hexagonal SrBe$_{4}$SnO$_{7}$ (space group P6$_{3}$mc), compare: mixture by BEEF-vdW against the same mixture relaxed again -> BEEF-vdW energy relative to the mixture of competing phases -28 meV atom⁻¹
orthorhombic W$_{4}$CoIr$_{3}$ (space group Pmm2), compare: mixture by BEEF-vdW against the same mixture relaxed again -> BEEF-vdW energy relative to the mixture of competing phases 38 meV atom⁻¹
cubic Fe$_{2}$TiAl (space group Fm$\bar{3}$m), compare: mixture by BEEF-vdW against the same mixture relaxed again -> BEEF-vdW energy relative to the mixture of competing phases -81 meV atom⁻¹
orthorhombic Hf$_{3}$NiSb$_{7}$ (space group Pnma), compare: mixture by BEEF-vdW against the same mixture relaxed again -> BEEF-vdW energy relative to the mixture of competing phases 26 meV atom⁻¹
hexagonal Be$_{3}$AlN$_{3}$ (space group P6$_{3}$/mmc), compare: mixture by BEEF-vdW against the same mixture relaxed again -> BEEF-vdW energy relative to the mixture of competing phases 82 meV atom⁻¹
tetragonal Li$_{3}$FeAl$_{2}$O$_{6}$ (space group I$\bar{4}$2d), compare: mixture by BEEF-vdW against the same mixture relaxed again -> BEEF-vdW energy relative to the mixture of competing phases -12 meV atom⁻¹